When Lu in place of Ga at the 180° domain wall on (21-30) in wurtzite GaN (an IDB* with a kink every 2½ cells, whose step moves those kinks, charge 0, one defect per 87 Å² of wall) is calculated with r²SCAN on r²SCAN+rVV10 geometries (remark: not checked against measurements), the energy barrier for the domain wall to step through the defect in the easier direction is 0.894 eV, the domain-wall step barrier through the defect, harder direction is 0.905 eV, the highest overall energy barrier for domain-wall motion past the defect in the easier direction is 1.226 eV, the overall activation energy for the domain wall to cross the defect, harder direction is 1.290 eV and the clean-wall barrier for an equal wall area is 1.135 eV.

When the reaction [CH3S]* + Ru(tmm)(CO)3 → [CH3S]Ru(tmm)(CO)2* + CO (Ru(tmm)(CO)3 = tricarbonyl(trimethylenemethane)ruthenium) at a full inhibitor layer of methanethiol (bound by MeSH → CH3S* + ½ H2; 6.1 per nm²), less one molecule per cell, on clean Cu(111) surface (surface cell area 1.48 nm², p = 10 Pa) is calculated with transition-state theory on rev-vdW-DF2//r²SCAN+rVV10 (remark: not checked against measurements; the separated products may be too high; with estimated vibrations), the Arrhenius activation energy for product desorption into the gas phase at 250 °C is 0.79 eV and the log10(k_des/s⁻¹) of the gaseous product at 250 °C is 6.4.

When F on O's site in a stack of orthorhombic Hf0.5Zr0.5O2 between W(001) electrodes with 6.0 more O per nm² (2.4 Å from the terminating plane of the electrode at interface 1, local bonding 1 W + 2 Zr, density per area 7.5×10¹³ cm⁻²) is calculated with DFT (r2SCAN) (remark: one site in one model; not checked against measurements), the formation energy at the Fermi energy of the electrode, using F2 and O2 molecules as chemical potential references is -0.30 eV.

We ran DLPNO-CCSD(T)/CBS//B3LYP-D4 plus ωB97M-V/SMD solvation on the rupture of the Si–N linkage of Si(OH)3-NH2, a molecular model of silicon nitride, by HF together with HCl in aqueous medium (explicit solvation by 3 extra waters, 1 molar etchant in preassociated form, associative channel) (remark: this method missed its lab check; the change with temperature is unreliable; ωB97M-V's Si-N barriers are far below those from measured etch rates) and found that its log₁₀(k_TST/s⁻¹) per bond (80 °C, [preassociated etchant] = 1 M) is 9.9.

When an interstitial O2 molecule in amorphous In-Ga-Zn oxide (In:Ga:Zn = 1:1:4) (site next to a void, relaxing at q = 0 to triplet O2 with no O–metal bonds) is calculated with DFT (r2SCAN) (remark: a learned potential made the glass; not checked against measurements, and a related check on crystals missed; one site in one model), the transition level ε(0/-1) measured down from the CBM is 0.54 eV.

When a Ru substitutional on Ga (RuGa) in CuAu-I AlGaAs2 (ordered alloy) is calculated with DFT (r2SCAN) (remark: the spin is unsure), the m_loc(Ru), q = -2, PAW-sphere projection is 1.75 μ_B.

When V_O defect in amorphous In-Ga oxide, In/Ga = 1/1 (sample #6, 180 atoms) is calculated with HISS + transition-state theory with r²SCAN prefactors (remark: a learned potential made the glass; not checked against measurements), the log10(D [cm²/s]) (q = +2, T = 100 °C) is -23.4, the log10(D [cm²/s]) (q = +2, T = 200 °C) is -18.7, the log10(D [cm²/s]) (q = +2, T = 300 °C) is -15.6 and the log10(D [cm²/s]) (q = +2, T = 400 °C) is -13.4.

We ran r²SCAN-D4//PBE0-D3(BJ) on the gas-phase reaction InCpCl2 → InCl2 + Cp (remark: not checked against measurements) and found that its BDE_298 is 201.6 kJ/mol.

When F on O's site in amorphous InGaZnO4 of low density (4.75 g/cm³) (at an O site originally bonded to Ga at 1.83 Å, In at 2.10 Å, In at 2.21 Å, Fermi level at the conduction band minimum, against ½F2 and ½O2) is calculated with HSE06 (relaxed in HSE06) (remark: a learned potential made the glass; not checked against measurements; one site in one model), the formation energy of the defect in the +1 charge state is -0.45 eV.

When a Zr atom (bonded to 6 O at 2.06 to 2.38 Å; 2.1 Å from the defect's centre; 2.8 Å into the orthorhombic Hf0.5Zr0.5O2 from the electrode's outer plane that the polarization points away from) at an O vacancy (3.8 Å into the orthorhombic Hf0.5Zr0.5O2 from the electrode's outer plane that the polarization points away from) in a stack of orthorhombic Hf0.5Zr0.5O2 capacitor with TiN(111) electrodes and an excess of 5.6 oxygen atoms per nm² is calculated with PBEsol ΔSCF on r²SCAN geometries (remark: atoms' shifts narrowly missed their lab check; one small model of the interface; the oxide has a head-to-head domain wall; without the defect, a final state screened by an electron from the metal, up to 1 eV under the poorly screened one; a final state screened by an electron from the metal, up to 1 eV under the poorly screened one), the defect-induced shift in the Zr 3d binding energy of the same atom is -0.49 eV, the initial-state term of ΔEB(Zr 3d) relative to the same atom in the defect-free model is -0.37 eV and the final-state relaxation contribution to the Zr 3d BE shift vs. the same atom with no defect is -0.12 eV.

When an O atom (bonded to 3 Al at 1.79 to 1.93 Å; 3.6 Å into the amorphous Al2O3 from the interface) in a stack of a-Al2O3/a-InGaZn4O7 stack is calculated with r²SCAN ΔSCF on HSE06 geometries (remark: atoms' shifts narrowly missed their lab check; one small model of the interface; includes this model's interface dipole), the O 1s CLS vs. mean BE inside a-InGaZn4O7 is 0.75 eV.

When the gas-phase reaction Ir(MeCp)(C2H4)2 + NH3 → Ir(NH2)(C2H4)2 + MeCpH is calculated with ωB97M(2)//PBE0-D3(BJ) (remark: not checked against measurements; the saddle lies below the separated products; the barrier from the reactants' complex may be much higher), the ΔH‡ (298 K), one step, relative to separated reactants is 166.5 kJ/mol.

We ran ωB97M-V/SMD//B3LYP-D4 on the reaction of HF with In(OH)F(H2O)–NHIn(OH)2(H2O) (model compound for InN) that cleaves the In–N linkage in aqueous solution (3 additional explicit water molecules, 1 M etchant, pathway in which the metal first binds the incoming group) (remark: this method missed its lab check; the change with temperature is unreliable; the metal has fewer neighbors than in many solids, so may react far more easily than its film; the metal may hold too few waters; ωB97M-V's barriers on metals are below measured ones; forms with a further bridge, which can be much lower, were left out) and found that its Gibbs free energy barrier at 80 °C (largest rise from the reactants or any preceding minimum) is 60.0 kJ/mol and its log10 k (Eyring, per bond, k in s⁻¹, 80 °C, 1 M etchant) is 4.0.

We ran harmonic transition-state theory on rev-vdW-DF2 on the reaction RhO(CH2CHCHCH2)* → Rh(CH2CHCHCH2)* + O* on Rh(211) (remark: this method missed its lab check on barriers) and found that its log10(k1/s⁻¹), forward step, T = 200 °C is 10.2, its log10(k1/s⁻¹), forward step, T = 300 °C is 10.8, its log10(k1/s⁻¹), forward step, T = 400 °C is 11.2 and its log10(k_rev/s⁻¹) at 300 °C, per site at unit coverages is 8.3.

When Cu on Zn's site next to F on O's site in wurtzite ZnO (P63mc) (charge +1, spin 1/2, about Cs symmetry, nucleus: Cu with 3 O at 1.87 to 1.90 Å, part of the defect and with the most spin) is calculated with hybrid DFT (HSE06) (remark: transition-metal guests' couplings missed their lab check; much of the isotropic part may be the PAW potential's error; the orbital term is left out, and may be large), the smallest-magnitude principal value of the ⁶³Cu hyperfine tensor is 16.5 MHz, the ⁶³Cu hyperfine A-tensor eigenvalue with the second-largest absolute value is 59.7 MHz, the ⁶³Cu hyperfine A-tensor eigenvalue with the largest absolute value is -804 MHz and the core spin-polarization contribution to A_iso(⁶³Cu) is -230 MHz.

When an O atom (neighbours Zn at 1.92 Å (which has 4 O), Zn at 2.02 Å (4 O), In at 2.13 Å (6 O), Zn at 2.45 Å (5 O); 2.28 Å from the defect) at an O vacancy (charge 0; the missing O was bonded to 1 In and 3 Zn; nearest metals In at 1.5 Å, Zn at 1.7 Å, Zn at 2.4 Å, Zn at 2.4 Å and In at 3.4 Å) in amorphous indium zinc oxide with an atomic In:Zn ratio of 1:1 (broadening width 1 eV, energies corrected to reproduce the experimental peak in ZnO) is calculated with r²SCAN with a full core hole (remark: such values missed their lab check; a learned potential made the glass), the O K-edge absorption onset at a cross section of 0.25 Mb is 531.46 eV, the centroid energy of the O K-edge absorption spectrum between 528 and 548 eV is 538.31 eV, the O K-edge XANES peak energy (peak 1 of 3) is 533.5 eV, the photon energy of O K-edge absorption peak 2 of 3 is 537.4 eV and the O K-edge absorption peak energy (3rd of 3 peaks) is 545.7 eV.